unterminated amorphous Al₂O₃, one impact of a neutral 25 eV Ar atom, normal incidence, impact line 0.83 Å from an O atom 1.5 Å below the top and 1.21 Å from an Al atom 1.9 Å below the top, slab at 0 K
functional: r2SCAN molecular dynamics
remark: one trajectory, not a mean; a learned potential made the glass
maximum depth d_max of Ar below the topmost host atom (negative above it): 1.32 Å
shortest distance reached between the projectile and any aluminum atom: 1.80 Å
shortest distance reached between the projectile and any oxygen atom: 1.74 Å
maximum recoil energy Er,max of Al slab atoms: 2.66 eV
maximum recoil energy Er,max of O slab atoms: 6.77 eV

silicon (100)-(2×1) with each dimer atom bonded to one hydrogen, after 6.8 per nm² of the hydrogen is replaced by chlorine, one impact of a neutral 25 eV Ar atom, θi = 0°, b = 1.95 Å from Cl at +1.9 Å and 1.23 Å from Si at −2.5 Å relative to the top, T_slab = 0 K
functional: r2SCAN molecular dynamics
remark: one trajectory, not a mean
maximum depth d_max of Ar below the topmost host atom (negative above it): 1.44 Å
shortest distance reached between the projectile and any chlorine atom: 2.15 Å
shortest distance reached between the projectile and any silicon atom: 1.70 Å
maximum recoil energy Er,max of Si slab atoms: 6.21 eV
maximum recoil energy Er,max of Cl slab atoms: 2.01 eV